DFT results

| Crystal | Symmetry | Functional | E_form [eV/atom] |
|---|---|---|---|
| orthorhombic NdMn₂SiC | Cmcm | GGA-PBE | -0.40 |